Computed values

Cr on W's site at the top of the slip by 1/2[11-1] on (112) in W (wolfram) in #229 was studied in DFT (r2SCAN), where its Bader charge of Cr (on the site nearest the fault plane) equals 0.26 e, its distance from Cr to its nearest atom (on the site nearest the fault plane) equals 2.571 Å, its Bader charge of Cr (far from the fault) equals 0.39 e, its distance from Cr to its nearest atom (far from the fault) equals 2.712 Å and its relaxation volume (far from the fault) equals -3.7 Å³.

Within r2SCAN+rVV10, one Cr atom on a free-standing graphene membrane with a N-substituted one-ring nanopore (6 C atoms missing, 6 rim atoms replaced by N) (as adsorbed) is found to have a Bader charge of Cr of 1.38 e and a shortest Cr-N distance of 2.05 Å.

Within DFT (r2SCAN), Cr on Cu's site at the coherent twin boundary on (111) in Cu (copper) in #225 is found to have a Bader charge of Cr (on the site nearest the fault plane) of 0.75 e, a distance from Cr to its nearest atom (on the site nearest the fault plane) of 2.562 Å, a Bader charge of Cr (far from the fault) of 0.75 e, a distance from Cr to its nearest atom (far from the fault) of 2.56 Å and a relaxation volume (far from the fault) of 3.9 Å³.

Within r2SCAN+rVV10, Cr single atom + V_S(top) in free-standing 1H-WS2 monolayer (as adsorbed, incident from above) is found to have a Bader charge of Cr of 0.73 e, a Hirshfeld moment of Cr of 4.06 μB, a net spin moment of 4 μB and a shortest Cr-W distance of 2.72 Å.

Cr on Ag's site at the intrinsic stacking fault on (111) in Ag (metallic silver) in #225 was studied in DFT (r2SCAN), where its Bader charge of Cr (on the site nearest the fault plane) equals 0.74 e, its distance from Cr to its nearest atom (on the site nearest the fault plane) equals 2.896 Å, its Bader charge of Cr (far from the fault) equals 0.74 e, its distance from Cr to its nearest atom (far from the fault) equals 2.896 Å and its relaxation volume (far from the fault) equals -0.6 Å³.

A Cr atom (bonded to 6 C) of intact adsorbed Cr(CO)6 on clean NiAl(110) slab (1.08 nm⁻² coverage) was studied in r2SCAN on r2SCAN+rVV10 geometries (remark: at best metastable, as a reacted form is lower), where its Bader charge of Cr (ground state) equals 1.19 e, its Bader charge of Cr (with the core hole, counting its charge) equals 0.95 e and its adsorbate's gain of Bader electrons with the core hole (which overstates the charge transfer) equals 0.91.